Compound; Case; Method; Remark; Change in the ferromagnetic slab's spin moment on coating [μB per molecule]
clean Ni(111); ordered monolayer of the phosphonic acid C12H11O3P (R-PO(OH)2 → RPO3H* + ½ H2, R = biphenyl-4-yl), molecular coverage 3.21 nm⁻², 1 per periodic cell; BEEF-vdW on rev-vdW-DF2 geometries; "not checked against measurements; uncertain by about 0.2 μB"; 0.3
clean Co(0001); ordered monolayer of the carboxylic acid C12H22O2 (R-COOH → RCOO* + ½ H2, R = undec-10-enyl), molecular coverage 3.81 nm⁻², 1 per periodic cell; r2SCAN+rVV10 on rev-vdW-DF2 geometries; "not checked against measurements; uncertain by about 0.2 μB"; 0.4